1. Ir₄Rh₅Ni (space group P4/mmm, tetragonal): MACE-MPA-0 (machine-learned potential) ΔEf 0.00 eV per atom